Calculated properties

hafnium gold aluminum nitride Hf₄AuAlN₂ (space group #187)
functional: r2SCAN meta-GGA
CIELAB lightness: 76
CIE a*: 2
yellowness (b*): -1
chroma (C*_ab): 2

manganese phosphide Mn₃P₄ (space group #12)
functional: r2SCAN meta-GGA
minimum manganese–phosphorus bond distance d_min: 2.31 angstrom

lanthanum manganese platinum arsenide La₂MnPt₃As₄ (space group #115)
functional: r2SCAN meta-GGA
magnetization M: 0.0 μB per atom

In4I4Br (space group C2/m)
functional: r2SCAN+rVV10
C_abs/V of a small sphere in water (400–700 nm): 6.3 μm²/μm³
C_abs/V of a small sphere in water (700–1350 nm): 4.8 μm²/μm³